Calculated properties

We ran RPBE ΔSCF on r2SCAN+rVV10 geometries on a surface Cu atom (bonded to 9 Cu, and to 2 Si of the adsorbate; 0.1 Å above the adsorbate-free surface's top heavy atom) beside intact adsorbed Si2H6 on bare Cu(111) (coverage 1.14 per nm²) (remark: its lab check passed, but had no case like this; partly dissociated, with a bond stretched by over 18%; at best metastable, as a reacted form is lower) and found that its Cu 2p3/2 binding energy (referenced to the Fermi level, calibrated to one measured line) is 933.50 eV and its binding energy offset of the copper 2p3/2 photoemission peak from the substrate's own peak is 0.69 eV.